DFT results

CoZnSi [P21/m] by PBEsol => volume per atom 13 A^3/atom